{"compound": "LaNiGe3", "space_group": "I4mm", "method": "LDA", "remark": "doubtful: it includes the strain energy of another functional's geometry", "formation energy [eV/atom]": -0.7}
{"compound": "PtCu3Al4", "space_group": "Im-3m", "method": "HSE06", "remark": "doubtful: it includes the strain energy of another functional's geometry", "formation energy [eV/atom]": -0.5}
{"compound": "ordered PbS0.2Te0.8", "space_group": "Immm", "method": "r2SCAN", "formation energy [eV/atom]": -0.5}
{"compound": "Mg5BeS3Te3", "space_group": "Cm", "method": "PET-OMat-S+D3(BJ) (machine-learned potential)", "formation energy [eV/atom]": -1.0}
{"compound": "TiAl7O12", "space_group": "P1", "method": "SevenNet-0 (machine-learned potential)", "formation energy [eV/atom]": -2.9}
{"compound": "Sr2MgZn", "space_group": "P4/mmm", "method": "r2SCAN", "formation energy [eV/atom]": -0.1}
{"compound": "Bi3SbS6", "space_group": "Cmc21", "method": "r2SCAN", "formation energy [eV/atom]": -0.3}
{"compound": "Zr2IrZn", "space_group": "P21/m", "method": "r2SCAN", "formation energy [eV/atom]": -0.7}